Formula  System  Functional  Remark  Core-level Cu 2p3/2 binding-energy shift (relative to the substrate's own line) [eV]
bare, unpassivated (111) Cu$_2$O  surface Cu atom (bonded to O, and to C of the adsorbate; 0.5 Å below the adsorbate-free surface's top heavy atom) beside intact adsorbed Mo(CO)6, coverage 0.81 × 10¹⁴ cm⁻²  HSE06 ΔSCF on r2SCAN+rVV10 geometries  its lab check passed, but had no case like this; another termination may be more stable; the surface is metastable, as it has a lower form; partly dissociated, with a bond stretched by over 18%; includes a rearrangement of the slab; a bond of the surface opens; less sure, as electrons probably drifted into a level that the hole pulls down; less sure for a transition metal in a compound  1.00